With HSE, we obtain for Li on Sr's site in Sr3Ga4O9 [P-1] (site 2i at 0.06 0.05 0.19) a (1+/0) thermodynamic transition level above the valence band edge of 0.83 eV, a (1+/0) thermodynamic transition level below the conduction band edge of 3.85 eV, a (0/1-) thermodynamic transition level above the valence band edge of 1.18 eV and a (0/1-) thermodynamic transition level below the conduction band edge of 3.51 eV. With PBE0, we obtain for nitrogen replacing oxygen complexed with strontium replacing lanthanum (NO–SrLa) in hexagonal lanthana a (1-/2-) thermodynamic transition level above the valence band edge of 2.92 eV. With HSE, we obtain for O vacancy in Y3ScO6 [Cmc21] (site 8b at 0.16 0.01 0.27) a (2+/1+) thermodynamic transition level above the valence band edge of 3.55 eV, a (2+/1+) thermodynamic transition level below the conduction band edge of 1.85 eV, a (1+/0) thermodynamic transition level above the valence band edge of 4.26 eV, a (1+/0) thermodynamic transition level below the conduction band edge of 1.13 eV, a (0/1-) thermodynamic transition level above the valence band edge of 4.97 eV and a (0/1-) thermodynamic transition level below the conduction band edge of 0.43 eV. Calculations on a barium vacancy defect (VBa) in h-BTO (Wyckoff position 4f (1/3, 2/3, 0.1)) with r²SCAN with HSE06 band edges (remark: The perfect crystal gains by a distortion that a defect or a carrier set off in another calculation, so it is probably unstable at 0 K, and these numbers are for the undistorted form) yield a (2+/2-) thermodynamic transition level above the valence band edge of 1.00 eV and a (2+/2-) thermodynamic transition level below the conduction band edge of 2.32 eV. With r²SCAN with HSE06 band edges, we obtain for lithium replacing magnesium (LiMg) in cubic magnesium nitride [Ia-3, cubic] (remark: further charges may be stable) a (0/1-) thermodynamic transition level above the valence band edge of 0.88 eV and a (0/1-) thermodynamic transition level below the conduction band edge of 1.88 eV. With HSE, we obtain for a carbon self-interstitial complexed with an interstitial fluorine atom (C_i–F_i) in 4H-silicon carbide (remark: the host may rearrange around C_i–F_i(+3); the host may rearrange around C_i–F_i(+1)) a (3+/1+) thermodynamic transition level above the valence band edge of 0.66 eV and a (3+/1+) thermodynamic transition level below the conduction band edge of 2.48 eV. Calculations on interstitial H in La2Zr2O7 [Fd-3m] with r²SCAN with HSE06 band edges (remark: further charges may be stable) yield a (1+/1-) thermodynamic transition level above the valence band edge of 3.29 eV and a (1+/1-) thermodynamic transition level below the conduction band edge of 2.32 eV. Calculations on aluminum replacing zinc (AlZn) in cubic S1 Se3 Zn4 [P-43m, cubic] with r²SCAN with HSE06 band edges yield a (1+/0) thermodynamic transition level above the valence band edge of 2.56 eV and a (1+/0) thermodynamic transition level below the conduction band edge of 0.02 eV. Calculations on a sulfur vacancy defect (VS) in hexagonal cadmium sulphide [P63mc, hexagonal] (Wyckoff site 2a, x = 0, y = 0, z = 0.19) with HSE yield a (2+/0) thermodynamic transition level above the valence band edge of 1.32 eV and a (2+/0) thermodynamic transition level below the conduction band edge of 0.86 eV. Calculations on titanium replacing hafnium complexed with an interstitial hydrogen atom (Ti_Hf–H_i) in orthorhombic hafnia [Pca21, orthorhombic] with PBE0 (remark: some electrons of Ti_Hf–H_i(-6) may be the host's own; Ti_Hf–H_i(-6) may not be converged) yield a (3-/6-) thermodynamic transition level above the valence band edge of 6.31 eV. With HSE, we obtain for lithium replacing magnesium (LiMg) in clinopyroxene CaMgGe2O6 a (3+/2+) thermodynamic transition level above the valence band edge of 0.34 eV and a (3+/2+) thermodynamic transition level below the conduction band edge of 4.84 eV. Calculations on iodine replacing selenium (ISe) in hexagonal Rb2 Se2 [P-62m, hexagonal] with HSE (remark: further charges may be stable) yield a (1+/0) thermodynamic transition level above the valence band edge of 0.65 eV, a (1+/0) thermodynamic transition level below the conduction band edge of 1.22 eV, a (0/1-) thermodynamic transition level above the valence band edge of 0.77 eV and a (0/1-) thermodynamic transition level below the conduction band edge of 1.11 eV. With DD-RSH-CAM, we obtain for N on S's site in CsKZrS3 [C2/c] (site 8f at 0.22 0.04 0.5) (remark: further charges may be stable) a (3+/1+) thermodynamic transition level above the valence band edge of 0.95 eV, a (3+/1+) thermodynamic transition level below the conduction band edge of 3.07 eV, a (1+/1-) thermodynamic transition level above the valence band edge of 1.72 eV and a (1+/1-) thermodynamic transition level below the conduction band edge of 2.30 eV. Calculations on yttrium replacing calcium complexed with a fluorine vacancy defect (YCa–VF) in cubic calcium fluoride [Fm-3m, cubic] with r²SCAN yield a (2+/1+) thermodynamic transition level above the valence band edge of 5.76 eV, a (1+/0) thermodynamic transition level above the valence band edge of 6.59 eV and a (0/1-) thermodynamic transition level above the valence band edge of 7.91 eV. Calculations on a rhodium vacancy defect (VRh) in tetragonal O6 Rh1 Sr2 Ta1 [I4/m, tetragonal] with r²SCAN with HSE06 band edges (remark: further charges may be stable) yield a (2-/3-) thermodynamic transition level above the valence band edge of 0.55 eV and a (2-/3-) thermodynamic transition level below the conduction band edge of 2.46 eV. Calculations on lithium replacing zinc (LiZn) in monoclinic Cd1 S3 Zn2 [Cc, monoclinic] (Wyckoff site 4a, x = 0.0, y = 0.25, z = 0.5) with r²SCAN with HSE06 band edges (remark: further charges may be stable) yield a (1+/1-) thermodynamic transition level above the valence band edge of 0.15 eV and a (1+/1-) thermodynamic transition level below the conduction band edge of 2.67 eV.